Calculated properties

a mean-field microkinetic model on RPBE//rev-vdW-DF2 (worse than guessing on published processes) run on thermal atomic layer deposition of NiAl from Ni(CH₂CHCH₂)₂, followed by AlCl₃ and then H₂, on the Al-terminated NiAl(100) surface, doses: 10 Pa for 2 s then 100 Pa for 10 s then 100 Pa for 10 s, with 5 s purges (remark: this model missed its lab check; growth from the precursor alone may be false; the model has no sink for the precursor's carbon, so any that stays limits growth; no growth of NiAl, with solid C favoured; that may be false, as this functional puts deposition too far uphill; not yet steady) finished: net growth per cycle (GPC) of Al at 300 °C = 0.0095 atoms/nm², net growth per cycle (GPC) of Ni at 300 °C = 0.0096 atoms/nm²
a mean-field microkinetic model on r²SCAN+rVV10//rev-vdW-DF2 (worse than guessing on published processes) run on thermal ALD of RuAl on Al/Ru-terminated RuAl(110) from Ru(C6H6)(chd), then Al(CH3CH(CH2)CH3)3, doses: 10 Pa for 2 s then 100 Pa for 10 s, with 5 s purges, chd: 1,3-cyclohexadiene (remark: this model missed its lab check; the model has no sink for the precursor's carbon, so any that stays limits growth; the slab's lower magnetic state isn't used; no growth of RuAl, with solid C favoured; that may be false, as this functional puts deposition too far uphill) finished: net growth per cycle (GPC) of Al at 300 °C = 0.00 atoms/nm², net growth per cycle (GPC) of Ru at 300 °C = 0.00 atoms/nm², net growth per cycle (GPC) of Al at 400 °C = 0.00 atoms/nm², net growth per cycle (GPC) of Ru at 400 °C = 0.00 atoms/nm²
a mean-field microkinetic model on r²SCAN+rVV10//rev-vdW-DF2 (worse than guessing on published processes) run on thermal ALD of ZrAl3 on Al-terminated D023-ZrAl3(110) from Zr(CH3O)(MeCp)2(CH3), then Al(CH3)3, doses: 10 Pa for 2 s then 100 Pa for 10 s, with 5 s purges (remark: this model missed its lab check; the model has no sink for the precursor's carbon, so any that stays limits growth; no growth of ZrAl3, with solid ZrC favoured; that may be false, as this functional puts deposition too far uphill) finished: net growth per cycle (GPC) of Al at 100 °C = 0.00 atoms/nm², net growth per cycle (GPC) of Zr at 100 °C = 0.00 atoms/nm²